r²SCAN gives the (121) surface plane of Co4Ni in I4/m a surface energy of 2.27 J/m2.

r2SCAN+rVV10 gives the (10-1) surface plane of Sb2TeS2 in P2/c (remark: perhaps lowered by a distortion) a surface energy of 0.15 J/m2.

r²SCAN gives the (112) surface of Mn2Pd4As in P-4m2 a surface energy of 1.15 J/m2.

r²SCAN predicts that the (001) surface plane of Zr4Ta17Mn16 in I4/mmm (nonmagnetic calculation) has a surface energy of 1.34 J/m2.

r²SCAN predicts that the (03-32) surface plane of Ir2WO6 in P321 has a surface energy of 1.81 J/m2.

r²SCAN gives the (116) surface plane of YMn2SnSi in I4mm a surface energy of 1.13 J/m2.

r²SCAN predicts that the (100) surface plane of CdPo in P4_2/mnm has a surface energy of 0.12 J/m2.

r2SCAN+rVV10 gives the (0001) surface plane of GeTe in R-3m a surface energy of 0.14 J/m2.

r²SCAN gives the (0001) surface plane of GaBS3 in R-3c a surface energy of 0.12 J/m2.

r²SCAN gives the (100) surface plane of Ti5VNi4 in P4/m (remark: perhaps lowered by a distortion) a surface energy of 2.20 J/m2.

r2SCAN+rVV10 gives the (001) surface plane of HgSnAs2 in I-42d a surface energy of 0.61 J/m2.

r²SCAN predicts that the (2-1-13) surface plane of Ca3AgCoFe3O12 in R3 has a surface energy of 1.01 J/m2.